Within r²SCAN, the (101) surface of tetragonal Tl2Au in I4/mcm (11.1 Å thick film) (remark: doubtful: it includes the strain energy of another functional's geometry) is found to have a surface energy γ of 0.34 J/m^2.